Ga₄N₃P in Pm, No. 6, As on the N site (As_N) (site 3 of 3), 1 in 12 by DFT-LDA → theoretical HOMO-LUMO energy gap ΔE_HL 0.156 eV